trigonal TiWSiC3 (P3m1) was studied in r2SCAN meta-GGA, where its bulk modulus equals 211 GPa.
Within r2SCAN meta-GGA, tetragonal GaCd2LiTe4 (I-4) is found to have a bulk modulus of 35 GPa.
Within HSE06 hybrid DFT, ScPt6Cd (P4/mmm) is found to have a bulk modulus of 213 GPa.
tetragonal Ga2AuAgLa (P4/nmm) was studied in HSE06 hybrid DFT, where its bulk modulus equals 83 GPa.
Within HSE06 hybrid DFT, tetragonal In6BaSi2 (P4/mmm) is found to have a bulk modulus of 43 GPa.
tetragonal Pt7Co (I4/mmm) was studied in PET-OMat-S (machine-learned potential), where its bulk modulus equals 222 GPa.
rhombohedral GdKTe2 (R-3m) was studied in DFT (PBEsol), where its bulk modulus equals 29 GPa.
tetragonal Bi2Ca5OSe (P4/mmm) was studied in SG4, where its bulk modulus equals 48 GPa.
Within HISS, Mg2CoAl (P63/mmc) (on the lattice of Mg2PtAl) is found to have a bulk modulus of 55 GPa.
AgCuHgSnS4 (I-4) was studied in PET-OMAD-S (machine-learned potential), where its bulk modulus equals 65 GPa.
Within r2SCAN meta-GGA, tetragonal Ga2Cu2La (P4/nmm) (lattice parameters set to LaIr2Ga2 values) is found to have a bulk modulus of 80 GPa.
orthorhombic Ni2TiSi6 (Immm) was studied in MACE-MPA-0 (machine-learned potential), where its bulk modulus equals 121 GPa.
Within MACE-MPA-0 (machine-learned potential), tetragonal Ta7CaO9 (P4/mmm) is found to have a bulk modulus of 198 GPa.
cubic SnCo2Sc (Pm-3m) was studied in DFT-LDA (remark: doubtful), where its bulk modulus equals 140 GPa.
Within DFT-LDA, cubic IrSi2 (Fm-3m) is found to have a bulk modulus of 193 GPa.
Within PET-MAD-S 1.6 (machine-learned potential), CsPtF6 (R-3m) is found to have a bulk modulus of 18 GPa.
Within rVV10, BaSbSe2F (P21/c) is found to have a bulk modulus of 28 GPa.
Within PET-OMAD-S (machine-learned potential), AuSbAs (P213) (on the lattice of AuBiAs) is found to have a bulk modulus of 69 GPa.
Within PET-OMAD-S (machine-learned potential), hexagonal Cu4Ti3SiGe (P-62m) is found to have a bulk modulus of 144 GPa.
Within SevenNet-l3i5 (machine-learned potential), orthorhombic ordered Cd0.2Zn0.8Se0.2Te0.8 (Imm2) is found to have a bulk modulus of 45 GPa.
Within PET-OMat-S (machine-learned potential), tetragonal Ag3Co4 (I4/mmm) is found to have a bulk modulus of 121 GPa.
trigonal Pd2CoTi2Si4 (P-3m1) (lattice parameters set to Ti2CoNi2Si4 values) was studied in DFT (PBEsol), where its bulk modulus equals 250 GPa.
Within AM05, cubic MoSrSe3 (Pm-3m) is found to have a bulk modulus of 79 GPa.
Within rev-vdW-DF2, rhombohedral PtHf2Se6 (R-3) is found to have a bulk modulus of 31 GPa.